Within r²SCAN+U, mercury ferrite in No. 227 (remark: without scattering by spins) is found to have a lattice thermal conductivity along the a axis at room temperature from the Boltzmann transport equation with r2SCAN+U of 3.87 W m⁻¹ K⁻¹, a b-axis lattice thermal conductivity κl at room temperature from Boltzmann transport theory at the r²SCAN+U level of 3.87 W m⁻¹ K⁻¹, a κL along c at room temperature (r2SCAN+U, phonon BTE) of 3.87 W m⁻¹ K⁻¹, a r2SCAN+U Boltzmann-transport lattice thermal conductivity κl along the highest-κ direction at room temperature of 3.87 W m⁻¹ K⁻¹ and a r2SCAN+U BTE mean phonon thermal conductivity at room temperature neglecting phonon-isotope scattering of 3.88 W m⁻¹ K⁻¹.

Li2VF6 in P42/mnm was studied in r²SCAN+U (remark: without scattering by spins), where its lattice thermal conductivity along the a axis at room temperature from the Boltzmann transport equation with r2SCAN+U equals 2.95 W m⁻¹ K⁻¹, its b-axis lattice thermal conductivity κl at room temperature from Boltzmann transport theory at the r²SCAN+U level equals 2.95 W m⁻¹ K⁻¹, its κL along c at room temperature (r2SCAN+U, phonon BTE) equals 2.41 W m⁻¹ K⁻¹, its r2SCAN+U Boltzmann-transport lattice thermal conductivity κl along the highest-κ direction at room temperature equals 2.95 W m⁻¹ K⁻¹ and its r2SCAN+U BTE mean phonon thermal conductivity at room temperature neglecting phonon-isotope scattering equals 2.77 W m⁻¹ K⁻¹.

Within r²SCAN+U, chromium niobate in No. 12 (remark: without scattering by spins) is found to have a lattice thermal conductivity along the a axis at room temperature from the Boltzmann transport equation with r2SCAN+U of 13.48 W m⁻¹ K⁻¹, a b-axis lattice thermal conductivity κl at room temperature from Boltzmann transport theory at the r²SCAN+U level of 20.94 W m⁻¹ K⁻¹, a κL along c at room temperature (r2SCAN+U, phonon BTE) of 12.05 W m⁻¹ K⁻¹, a r2SCAN+U Boltzmann-transport lattice thermal conductivity κl along the highest-κ direction at room temperature of 20.94 W m⁻¹ K⁻¹ and a r2SCAN+U BTE mean phonon thermal conductivity at room temperature neglecting phonon-isotope scattering of 15.63 W m⁻¹ K⁻¹.

NaMn(CO3)2 in No. 2 was studied in r²SCAN+U (remark: without scattering by spins), where its lattice thermal conductivity along the a axis at room temperature from the Boltzmann transport equation with r2SCAN+U equals 8.44 W m⁻¹ K⁻¹, its b-axis lattice thermal conductivity κl at room temperature from Boltzmann transport theory at the r²SCAN+U level equals 5.48 W m⁻¹ K⁻¹, its κL along c at room temperature (r2SCAN+U, phonon BTE) equals 3.23 W m⁻¹ K⁻¹, its r2SCAN+U Boltzmann-transport lattice thermal conductivity κl along the highest-κ direction at room temperature equals 8.45 W m⁻¹ K⁻¹ and its r2SCAN+U BTE mean phonon thermal conductivity at room temperature neglecting phonon-isotope scattering equals 5.15 W m⁻¹ K⁻¹.